DFT results

compound	symmetry	method	principal EFG component V_zz at the Lu site [×10²¹ V/m²]	η_Q(Lu)	magnitude of the Lu quadrupole coupling constant [MHz]	position of the highest-frequency peak in the lutetium NQR spectrum [MHz]
Ba3Lu2O7	I4/mmm, No. 139	r2SCAN	8.72	0.00	736	158